DFT results

Mn₃FePdNi₅ [Pmm2] / PBEsol / total magnetic moment per atom 1.56 μB per atom
In₂Se, (001) thin film, about 9 Å thick, with Ag for the outermost In / HSE06 / density of states N(E) averaged over approximately E_F ± 0.2 eV 0.222 states/eV per atom